Task: estimate the r2SCAN+rVV10 result for bis(ethylcyclopentadienyl)ruthenium adsorbed on a full inhibitor layer of aniline (bound by aniline → C6H6N* + H*; 2.7 per nm²) on bare a-Al2O3 (1.11 nm² supercell) (remark: one patch of a glass that a learned potential made).
Answer: nearest-neighbor distance from the molecule's H to surface Al 2.79 Å, height of the precursor Ru atom above the topmost heavy atom of the undisturbed layer -1.1 Å and net Bader charge on the adsorbed molecule -0.03 e